Y4InSn3 (space group Pmm2) by r²SCAN -> wavelength of the reflectance dip 690 nm, reflectance R(λ_dip) 40 %
Ag₆Al₆Mg (space group P6/mmm, no. 191) by r²SCAN -> wavelength of the reflectance dip 700 nm, reflectance R(λ_dip) 68 %
CuGaMg₃RhY₃ (space group P-6, no. 174) by r²SCAN -> wavelength of the reflectance dip 650 nm, reflectance R(λ_dip) 58 %
B₃Ir₃Sc (space group P6₃/m, no. 176) by r²SCAN -> wavelength of the reflectance dip 630 nm, reflectance R(λ_dip) 46 %
V15Rh (space group Pm-3m) by r²SCAN -> wavelength of the reflectance dip 430 nm, reflectance R(λ_dip) 54 %
C₂ScTe₂Y₃ (space group P3m1, no. 156) by r²SCAN -> wavelength of the reflectance dip 440 nm, reflectance R(λ_dip) 27 %
Ag₂CaCl₉Rb₃ (space group P-3m1, no. 164) by r2SCAN+rVV10 -> wavelength of the reflectance dip 470 nm, reflectance R(λ_dip) 0.0 %
MnV₂ (space group Cmcm, no. 63) by r²SCAN -> wavelength of the reflectance dip 460 nm, reflectance R(λ_dip) 55 %
MgAu2Sb (space group P4/mmm) by r²SCAN -> wavelength of the reflectance dip 700 nm, reflectance R(λ_dip) 57 %
Cu₂ScZn (space group P6₃/mmc, no. 194) by r²SCAN -> wavelength of the reflectance dip 530 nm, reflectance R(λ_dip) 43 %
Ga₃Sr (space group P6₃/mmc, no. 194) by r²SCAN -> wavelength of the reflectance dip 480 nm, reflectance R(λ_dip) 52 %
Ru2HfGe (space group Fm-3m) by r²SCAN -> wavelength of the reflectance dip 440 nm, reflectance R(λ_dip) 44 %